AM05 gives Cs4Li4S3Se [Cm, No. 8] (remark: doubtful: it includes the strain energy of another functional's geometry) a formation energy of -0.99 eV per atom. LDA gives Ca4PdPt2 [R-3m, No. 166] (remark: doubtful: it includes the strain energy of another functional's geometry) a formation energy of -0.75 eV per atom. r2SCAN+SOC predicts that Ir2MgSc3 [P4/mmm, No. 123] (remark: doubtful: it includes the strain energy of another functional's geometry) has a formation energy of -0.79 eV per atom. rev-vdW-DF2 predicts that BSe2Ta2 [R-3m, No. 166] (remark: doubtful: it includes the strain energy of another functional's geometry) has a formation energy of -0.84 eV per atom. SevenNet-0 (machine-learned potential) predicts that BaNi3P2 [C2/m, No. 12] has a formation energy of -0.71 eV per atom. MACE-MPA-0 (machine-learned potential) predicts that SrIrCuO5 [C2/c] has a formation energy of -1.40 eV per atom. r2SCAN predicts that Mg4YCu2 [R-3m] has a formation energy of -0.09 eV per atom. HSE06 predicts that Cd2Cu3Si [P63/mmc, No. 194] (remark: doubtful: it includes the strain energy of another functional's geometry) has a formation energy of -0.03 eV per atom. WC predicts that CsKS [Pnma] (remark: doubtful: it includes the strain energy of another functional's geometry) has a formation energy of -1.10 eV per atom. vdW-DF-C09 predicts that δ-Al3FeSi2 [Pbcn, No. 60] (remark: doubtful: it includes the strain energy of another functional's geometry) has a formation energy of -0.29 eV per atom. HSE06 predicts that AlBiO3 [C2/m, No. 12] has a formation energy of -2.10 eV per atom. r2SCAN predicts that ordered Rb0.8K0.2H [R-3m, No. 166] has a formation energy of -0.26 eV per atom. LDA gives Al3In2PdY3 [P-62m, No. 189] (remark: doubtful: it includes the strain energy of another functional's geometry) a formation energy of -0.70 eV per atom. r2SCAN gives AlAs2Ga3P2 [P-1, No. 2] a formation energy of -0.34 eV per atom. BLYP predicts that Al5IrNi2Rh2 [R3m, No. 160] (remark: doubtful: it includes the strain energy of another functional's geometry) has a formation energy of -0.83 eV per atom. PBEsol gives Ni3PtV6 [Amm2, No. 38] a formation energy of -0.24 eV per atom.